Simulation summary

* monolayer MoS2, with one top S in 16 missing, reaction ZnEt2 → ZnEt* + Et* (dissociative adsorption), cell cross-section 1.40 nm² parallel to the surface: r²SCAN+rVV10 TS distance between the Zn and S atoms that become bonded 2.56 Å, TS distance between the C and Mo atoms that become bonded 2.71 Å, R(Zn-C) in the transition-state geometry, bond broken 2.25 Å, lower bound on ν‡ (imaginary mode, absolute value) 211 cm^-1